Calculated properties

a free-standing (10-10) film of 6 cation layers cut from wurtzite (P63mc) GaN, 2×1 cell, with 5 H2O taken up on each face per 33 Å² cell; r²SCAN+rVV10 (remark: not checked against measurements); ⟨q$_{Bader}$⟩ of surface O_3c: -1.30 e; average bond length of surface OH bonded to 1 metal atom: 1.81 Å; average Bader charge on surface OH species coordinated to 1 metal atom: -0.65 e; average net Bader charge of surface H$_{2}$O not coordinated to any cation: -0.02 e
substrate-free HfO$_{2}$ film 8 cation layers thick, cut parallel to the ($\bar{1}$01) plane of the monoclinic P21/c crystal, adsorbate density 3 HCl/35 Å² on each face; r²SCAN+rVV10 (remark: not checked against measurements); ⟨q$_{Bader}$⟩ of surface O_3c: -1.29 e; average bond length of surface H$_{2}$O bonded to 1 metal atom: 2.20 Å; average Bader charge on surface H$_{2}$O species coordinated to 1 metal atom: 0.05 e
substrate-free ZrO$_{2}$ film 8 cation layers thick, cut parallel to the ($\bar{1}$01) plane of the monoclinic P21/c crystal, adsorbate density 3 NH$_{3}$/35 Å² on each face; r²SCAN+rVV10 (remark: not checked against measurements; some molecules are loosely bound and turn easily; sensitive to the arrangement of H); mean QTAIM charge of O coordinated by 3 cations at the surface with the higher vacuum level: -1.32 e; mean bond distance of OH attached to 1 cation on the side with the higher vacuum level: 2.05 Å; mean q$_{Bader}$ of OH bound to 1 cation (face with higher E$_{vac}$): -0.71 e